First-principles data

| compound | symmetry | case | theory | remark | result |
|---|---|---|---|---|---|
| FeNiAu2 | P4mm | neutral Au vacancy (next to 8 Au, 1 Fe and 4 Ni), 32-atom cell | DFT-HSE06 | doubtful | net spin moment of the cell 33.15 μB |
| Ca4NiO6 | R-3c | Sc substituting for Ca (8-fold site), 12.5% Sc | DFT-r2SCAN | - | net spin moment of the cell 1 μB; largest spin moment on one atom 0.836 μB |
| WAlO4 | C2/m | P substituting for O (site 3 of 3), 1 in 24 | DFT-PBEsol | doubtful: the moment doesn't fit the electron count, so bands are partly filled on this k-mesh | net spin moment of the cell 0.695 μB; largest spin moment on one atom 0.135 μB |
| KCrC4H4O10 | C2/m, monoclinic | neutral V_O (site 3 of 3), calculated in a cell of 40 atoms | DFT (LDA) | - | net spin moment of the cell 6 μB; largest spin moment on one atom 3.024 μB |